Simulation summary

1. BaAcFeO4 in I4mm: r²SCAN+U average Bader volume of Ba 22.0 Å^3, average Bader volume of Fe 7.5 Å^3, average Bader volume of Ac 21.4 Å^3, average Bader volume of O 13.5 Å^3
2. BaSb2Se4 in Cmcm: r²SCAN+rVV10 average Bader volume of Ba 27.4 Å^3, average Bader volume of Sb 22.2 Å^3, average Bader volume of Se 32.8 Å^3
3. La2Ni4Al3 in Cmce: r2SCAN average Bader volume of La 20.7 Å^3, average Bader volume of Ni 19.2 Å^3, average Bader volume of Al 11.2 Å^3
4. barium zinc pyrovanadate (BaZnV2O7) in P2_1/c: r2SCAN average Bader volume of Ba 23.9 Å^3, average Bader volume of Zn 10.0 Å^3, average Bader volume of V 7.5 Å^3, average Bader volume of O 15.3 Å^3